K2NdP5O15 (space group Cc, no. 9); DFT (r2SCAN); mean atoms-in-molecules (AIM) charge on K: 0.90 e; mean atoms-in-molecules (AIM) charge on Nd: 2.43 e; mean atoms-in-molecules (AIM) charge on P: 3.87 e; mean atoms-in-molecules (AIM) charge on O: -1.57 e
CsInF4·2H2O (space group C2/c, no. 15); DFT (r2SCAN); mean Cs Bader volume: 35.8 Å^3; mean In Bader volume: 11.4 Å^3; mean O Bader volume: 18.3 Å^3; mean H Bader volume: 1.4 Å^3; mean F Bader volume: 17.1 Å^3